Computed values

Within r2SCAN, SrIrPdGa$_{2}$ [P4/nmm] is found to have a DOS at E$_{F}$ of 0.49 per eV per atom.